DFT results

Crystal, Symmetry, Method, Remark, Heat of formation [eV/atom]
HfSc2Pt2Ag3, Amm2, PBEsol, -, -0.66
Sb3AsSe8, Cm, r2SCAN+D3(BJ), -, -0.19
Hf2Zr2SnS10, C2/m, HSE06+D3(BJ), doubtful: it includes the strain energy of another functional's geometry, -1.59
Hg4Mg8Te7SSe4, P3m1, AM05, doubtful: it includes the strain energy of another functional's geometry, -0.69